r²SCAN+U+rVV10 fit to orders gives Cs3Fe2Cl9 [P6_3/mmc] (transition: Néel) a Curie-Weiss temperature from energy mapping of -8 K.